DFT results

Within DFT (LDA), PAsO4 (Pnma) is found to have a hole mass (harmonic mean over directions) of 1.705 m_e.